Simulation summary

| formula | symmetry | case | theory | remark | result | observed |
|---|---|---|---|---|---|---|
| HP1-SiS2 | P21/c | +1.2% shear strain between [010] and [100] | G0W0+BSE | - | binding energy of the lowest direct exciton 0.687 eV; refractive index at 589 nm with excitons 2.206 | - |
| CaBiAsO6 | P312 | - | HSE06+BSE | - | binding energy of the lowest direct exciton 0.734 eV; energy of the lowest bright exciton 3.073 eV; refractive index at 589 nm with excitons 2.098 | - |
| CaLa2ZrO6 | R-3 | - | HSE06+BSE | doubtful | binding energy of the lowest direct exciton 0.715 eV; energy of the lowest bright exciton 5.361 eV; onset of strong absorption (10 per μm) 5.258 eV; reflectance at 589 nm 12.93 %; refractive index at 589 nm 2.123 | - |
| quartz (silicon(IV) oxide) | P3<sub>2</sub>21 | under +3.6% shear between [11-20] and [0001] | HSE06+BSE | - | binding energy of the lowest direct exciton 1.230 eV; reflectance at 589 nm 5.259 %; refractive index at 589 nm 1.595 | unstrained SiO2 (quartz, P3121): refractive index 1.544 (optical frequencies); unstrained SiO2 (α-quartz, P3121): exciton binding energy 0.6 eV (single crystal, approximate, absorption edge minus first exciton peak) |
| double perovskite tricalcium tungstate | - | - | HSE06+BSE | - | binding energy of the lowest direct exciton 1.323 eV; energy of the lowest bright exciton 4.072 eV; onset of strong absorption (10 per μm) 3.965 eV; reflectance at 589 nm 13.38 %; refractive index at 589 nm 2.154 | - |
| triclinic C<sub>6</sub>H<sub>5</sub>BrN<sub>2</sub> | P-1 | P = 4 GPa | HSE06+BSE | - | binding energy of the lowest direct exciton 0.721 eV; energy of the lowest bright exciton 2.138 eV | - |
| monoclinic elemental nitrogen | C2/c | P = 6 GPa | HSE06+BSE | - | binding energy of the lowest direct exciton 4.476 eV; energy of the lowest bright exciton 7.376 eV; refractive index at 589 nm with excitons 1.559 | N2 (solid) at ambient pressure: refractive index 1.22 (4 K) |
| orthorhombic cesium rubidium cadmium fluoride CsRb<sub>2</sub>CdF<sub>5</sub> | Immm | -2.25% (100) biaxial strain, out-of-plane dimension fixed | HSE06+BSE | - | binding energy of the lowest direct exciton 1.265 eV; refractive index at 589 nm with excitons 1.560 | - |
| rhombohedral calcium aluminum bismuth oxide Ca<sub>2</sub>AlBiO<sub>6</sub> | R3 | - | HSE06+BSE | - | binding energy of the lowest direct exciton 0.594 eV; energy of the lowest bright exciton 2.645 eV | - |
| rhombohedral potassium thallium barium bromide KTlBa<sub>2</sub>Br<sub>6</sub> | R3 | - | HSE06+BSE | - | binding energy of the lowest direct exciton 1.057 eV; energy of the lowest bright exciton 4.186 eV; refractive index at 589 nm with excitons 1.981 | - |
| rhombohedral cadmium lead fluoride CdPbF<sub>6</sub> | R-3 | P = 6 GPa | G0W0+BSE | - | binding energy of the lowest direct exciton 1.136 eV; refractive index at 589 nm with excitons 1.661 | - |
| hexagonal SrHOF | P6<sub>3</sub>mc | - | HSE06+BSE | - | binding energy of the lowest direct exciton 1.215 eV; energy of the lowest bright exciton 5.390 eV; refractive index at 589 nm with excitons 1.655 | - |
| rhombohedral gadolinium copper fluoride GdCuF<sub>6</sub> | R-3m | - | HSE06+BSE | doubtful | binding energy of the lowest direct exciton 2.516 eV; energy of the lowest bright exciton 2.649 eV | - |
| rhombohedral carbonyl sulphide | R3m | under biaxial strain of -1% in the (10-10) plane | HSE06+BSE | - | binding energy of the lowest direct exciton 4.113 eV; energy of the lowest bright exciton 4.914 eV | - |
| tetragonal calcium titanium trioxide | I4/mcm | uniaxially strained by +2.4% along [100], zero transverse strain | G0W0+BSE | - | binding energy of the lowest direct exciton 0.484 eV; refractive index at 589 nm with excitons 2.452 | unstrained CaTiO3 (perovskite, orthorhombic, Pnma): refractive index 2.38 (at 589 nm) |
| rhombohedral cadmium tin fluoride CdSnF<sub>6</sub> | R-3 | - | HSE06+BSE | - | binding energy of the lowest direct exciton 1.356 eV; refractive index at 589 nm with excitons 1.572 | - |
| cubic sodium hexafluorotantalate | Fm-3m | under biaxial strain of +3% in the (111) plane | HSE06+BSE | - | binding energy of the lowest direct exciton 4.641 eV; energy of the lowest bright exciton 5.249 eV; refractive index at 589 nm with excitons 1.442 | - |
| cubic Li<sub>3</sub>SeH | Pm-3m | under biaxial strain of +0.5% in the (111) plane | HSE06+BSE | - | binding energy of the lowest direct exciton 0.361 eV; energy of the lowest bright exciton 4.641 eV; refractive index at 589 nm with excitons 2.614 | - |
| monoclinic Sc<sub>2</sub>Te<sub>2</sub>ClBr | Cm | - | HSE06+BSE | - | binding energy of the lowest direct exciton 1.018 eV; energy of the lowest bright exciton 1.930 eV | - |
| tetragonal calcium hafnium titanium oxide Ca<sub>2</sub>HfTiO<sub>6</sub> | I4/m | - | G0W0+BSE | - | binding energy of the lowest direct exciton 0.760 eV; energy of the lowest bright exciton 4.371 eV; refractive index at 589 nm with excitons 2.176 | - |
| orthorhombic thallium monofluoride | Cmcm | - | HSE06+BSE | - | binding energy of the lowest direct exciton 0.440 eV | - |
| rhombohedral BaMg<sub>2</sub>As<sub>2</sub>O<sub>8</sub> | R-3 | - | HSE06+BSE | - | binding energy of the lowest direct exciton 0.922 eV; refractive index at 589 nm with excitons 1.812 | - |
| orthorhombic barium strontium gallium fluoride BaSrGa<sub>2</sub>F<sub>10</sub> | Imm2 | - | HSE06+BSE | - | binding energy of the lowest direct exciton 1.849 eV; energy of the lowest bright exciton 5.864 eV; refractive index at 589 nm with excitons 1.483 | - |
| orthorhombic strontium dioxide | Pnma | under biaxial strain of +0.8% in the (001) plane | HSE06+BSE | - | binding energy of the lowest direct exciton 2.568 eV | - |